Computed values

We ran DFT (r2SCAN) on Th2(BO4)(PO4) (space group P21/c) and found that its E_hull is 0.0 meV atom⁻¹, its cohesive energy of the solid is 7.06 eV per atom, its D_calc is 7.73 g/cm^3 and its formation energy with SOC is -3.379 eV per atom. In experiments on it, the density is 7.82 g/cm³ (monoclinic, single crystal, calculated from X-ray cell). When Ba3RhIn3 (space group C2/m) is calculated with DFT (r2SCAN), the density of states at the Fermi level is 0.58 per eV per atom. We ran DFT (r2SCAN) on Sc2Pd (space group Pnma) and found that its density of states at the Fermi level is 1.07 per eV per atom. We ran DFT (r2SCAN) on La2CuInS5 (space group Pnma) and found that its NN Cu–S separation is 2.26 angstrom, its NN In–S separation is 2.58 angstrom and its NN La–S separation is 2.92 angstrom. We ran DFT (r2SCAN) on Nb6Ni16Ge7 (space group Fm-3m) and found that its E_form is -0.38 eV per atom. We ran DFT (r2SCAN) on Zr5Mn4Fe (space group P4/mmm) and found that its width of the hyperbolic frequency range is 0.00 eV and its average interband ε₂ between 800 and 2500 nm is 30. When Sr2Pt4ZnSn3 (space group P-4m2) is calculated with DFT (r2SCAN), the electric field gradient Vzz at Sr is -0.62 ×10²¹ V/m², the (Vxx − Vyy)/Vzz at the Sr site is 0.46, the Sr quadrupolar coupling constant CQ (absolute value) is 4.61 MHz, the maximum strontium nuclear quadrupole resonance (NQR) frequency is 0.755 MHz, the electric field gradient Vzz at Zn is 3.79 ×10²¹ V/m² and the (Vxx − Vyy)/Vzz at the Zn site is 0.00. When Ca2PbAlF9 (space group P-1) is calculated with r2SCAN shifted to the HSE06 gap with spin–orbit coupling, the RI (long-wavelength limit) is 1.56, the ion-clamped dielectric constant is 2.45, the index of refraction at 589 nm is 1.58, the birefringence in the long-wavelength limit is 0.020, the birefringence Δn at 589 nm is 0.021 and the Vd is 58.